Computed values

IrSrF6 (R-3, No. 148) by DFT-PBEsol -> lowest ω_opt(Γ) (< 0 if imaginary) 60.61 cm⁻¹
Y2Si3 (Imm2, No. 44) by DFT-HSE06 -> lowest ω_opt(Γ) (< 0 if imaginary) 104.8 cm⁻¹